Simulation summary

| compound | symmetry | system | functional | result |
|---|---|---|---|---|
| Co2Pt3Pd2 | C2/m | spins ferromagnetic | vdW-DF-C09 | average DOS within approximately ±0.4 eV of the Fermi level 1.179 states/eV per atom; spin polarization around the Fermi energy -39.35 %; largest atomic spin magnetic moment 1.940 μB |
| MgAu5Sn intermetallic | P4/mmm | - | PBEsol | atomic volume 19 A^3/atom |